Calculated properties

Formula; Space group; Case; Method; Remark; Substitution energy [eV]
TaMoC2; P-6m2; O substituting for C, 1 in 24; r2SCAN+rVV10; -; -4.06
ordered CdSe₀.₇₅S₀.₂₅; P4̄3m; Al substitutional on Cd, sublattice concentration 1/16; PW91; doubtful: it includes the strain energy of another functional's geometry; -0.05